Simulation summary

Within r²SCAN, Sr2Zn2Ga (space group C2/c) is found to have a Fermi-level DOS projected onto Sr 4d orbitals (per eV per Sr atom) of 0.60, a Fermi-level DOS projected onto Zn 3d orbitals (per eV per Zn atom) of 0.007, a Fermi-level DOS projected onto Ga 4s orbitals (per eV per Ga atom) of 0.030 and a Fermi-level DOS projected onto Ga 4p orbitals (per eV per Ga atom) of 0.47.